Calculated properties

[r2SCAN] Cr4ZnC2P in P-6m2: mean Bader charge (Cr) = 1.11 e, mean Bader charge (Zn) = -0.39 e, mean Bader charge (C) = -1.57 e, mean Bader charge (P) = -0.91 e
[r2SCAN] HfZrCo2 in P4/mmm: mean Bader charge (Hf) = 1.34 e, mean Bader charge (Zr) = 1.39 e, mean Bader charge (Co) = -1.36 e
[r2SCAN] TaV5W4 in P4/mmm, no. 123: mean Bader charge (Ta) = -0.15 e, mean Bader charge (V) = 0.65 e, mean Bader charge (W) = -0.78 e
[r2SCAN] Sc3Ag2Ga4 in C2/m, no. 12: mean Bader charge (Sc) = 1.51 e, mean Bader charge (Ag) = -0.99 e, mean Bader charge (Ga) = -0.64 e
[r2SCAN+rVV10] Ba4SnSb4 in P42/nmc: mean Bader charge (Ba) = 1.33 e, mean Bader charge (Sn) = 0.13 e, mean Bader charge (Sb) = -1.36 e
[r2SCAN] YbAu3Al7 in R-3c, no. 167: mean Bader charge (Yb) = 1.47 e, mean Bader charge (Au) = -3.64 e, mean Bader charge (Al) = 1.35 e
[r2SCAN] V2Fe3Co4 in C2/m, no. 12: mean Bader charge (V) = 0.89 e, mean Bader charge (Fe) = -0.12 e, mean Bader charge (Co) = -0.36 e
[r2SCAN+rVV10] C12H16N2O4 in P21/c, no. 14: mean Bader charge (C) = 0.38 e, mean Bader charge (H) = 0.19 e, mean Bader charge (O) = -1.23 e, mean Bader charge (N) = -1.32 e
[r2SCAN] Mn2PtAu4 in C2/m: mean Bader charge (Mn) = 1.06 e, mean Bader charge (Pt) = -0.54 e, mean Bader charge (Au) = -0.40 e
[r2SCAN] CaY in R-3m, no. 166: mean Bader charge (Ca) = 0.80 e, mean Bader charge (Y) = -0.80 e
[r2SCAN] CaPt2Zn5 in Immm, no. 71: mean Bader charge (Ca) = 1.44 e, mean Bader charge (Pt) = -1.32 e, mean Bader charge (Zn) = 0.24 e
[r2SCAN] La4CoPd in C2/c, no. 15: mean Bader charge (La) = 0.84 e, mean Bader charge (Co) = -1.45 e, mean Bader charge (Pd) = -1.92 e
[r2SCAN+rVV10] Gd6NiTe2 in P-62m: mean Bader charge (Gd) = 0.92 e, mean Bader charge (Ni) = -2.14 e, mean Bader charge (Te) = -1.68 e
[r2SCAN+rVV10] Rb2ScPuS4 in P2/m: mean Bader charge (Rb) = 0.79 e, mean Bader charge (Sc) = 1.90 e, mean Bader charge (Pu) = 1.82 e, mean Bader charge (S) = -1.32 e
[r2SCAN+U] Na2FePdO4 in P2/m: mean Bader charge (Na) = 0.87 e, mean Bader charge (Fe) = 1.86 e, mean Bader charge (Pd) = 1.20 e, mean Bader charge (O) = -1.20 e
[r2SCAN] Nb14WAu in Cmmm: mean Bader charge (Nb) = 0.17 e, mean Bader charge (W) = -0.83 e, mean Bader charge (Au) = -1.57 e
[r2SCAN+U+rVV10] Co5MnO12 in C2/m: mean Bader charge (Co) = 1.68 e, mean Bader charge (Mn) = 2.00 e, mean Bader charge (O) = -0.87 e
[r2SCAN+U] Li2FeV(PO4)2(OH)2 in P-1, no. 2: mean Bader charge (Li) = 0.91 e, mean Bader charge (Fe) = 2.05 e, mean Bader charge (V) = 2.04 e, mean Bader charge (H) = 0.61 e, mean Bader charge (P) = 3.88 e, mean Bader charge (O) = -1.49 e
[r2SCAN] Mg4Ni2In3 in C2/m, no. 12: mean Bader charge (Mg) = 1.49 e, mean Bader charge (Ni) = -1.57 e, mean Bader charge (In) = -0.93 e
[r2SCAN+rVV10] LaTe2 in Immm: mean Bader charge (La) = 1.70 e, mean Bader charge (Te) = -0.85 e
[r2SCAN] Ta2Nb5Pt in I4/mmm, no. 139: mean Bader charge (Ta) = -0.06 e, mean Bader charge (Nb) = 0.40 e, mean Bader charge (Pt) = -1.86 e
[r2SCAN] MnPt8 in Immm: mean Bader charge (Mn) = 1.07 e, mean Bader charge (Pt) = -0.13 e
[r2SCAN] La in P6/mmm, no. 191: mean Bader charge (La) = 0.00 e
[r2SCAN] CaLa14Sc in P4/mmm: mean Bader charge (Ca) = 1.00 e, mean Bader charge (La) = -0.05 e, mean Bader charge (Sc) = -0.34 e
[r2SCAN] BaCu2Ga3 in P6/mmm: mean Bader charge (Ba) = 1.14 e, mean Bader charge (Cu) = -0.26 e, mean Bader charge (Ga) = -0.21 e
[r2SCAN] BaMg3In9 in C2/m, no. 12: mean Bader charge (Ba) = 1.21 e, mean Bader charge (Mg) = 1.42 e, mean Bader charge (In) = -0.61 e
[r2SCAN+U] CaCu3Ga2Ru2O12 in Pn-3: mean Bader charge (Ca) = 1.62 e, mean Bader charge (Cu) = 1.22 e, mean Bader charge (Ga) = 2.04 e, mean Bader charge (Ru) = 2.12 e, mean Bader charge (O) = -1.13 e
[r2SCAN] Eu3P6O6N8 in P-3, no. 147: mean Bader charge (Eu) = 1.67 e, mean Bader charge (P) = 3.70 e, mean Bader charge (O) = -1.57 e, mean Bader charge (N) = -2.22 e
[r2SCAN+rVV10] Rb2Na2P2Se6 in C2/m, no. 12: mean Bader charge (Rb) = 0.81 e, mean Bader charge (Na) = 0.85 e, mean Bader charge (P) = 0.47 e, mean Bader charge (Se) = -0.71 e
[r2SCAN+rVV10] KNaZrS3 in C2/c, no. 15: mean Bader charge (K) = 0.85 e, mean Bader charge (Na) = 0.86 e, mean Bader charge (Zr) = 2.14 e, mean Bader charge (S) = -1.28 e
[r2SCAN] ZrNiRhIr in Pmmm, no. 47: mean Bader charge (Zr) = 1.75 e, mean Bader charge (Ni) = -0.13 e, mean Bader charge (Rh) = -0.62 e, mean Bader charge (Ir) = -1.00 e
[r2SCAN+rVV10] BaCuSbSe3 in Pbam, no. 55: mean Bader charge (Ba) = 1.45 e, mean Bader charge (Cu) = 0.37 e, mean Bader charge (Sb) = 0.87 e, mean Bader charge (Se) = -0.90 e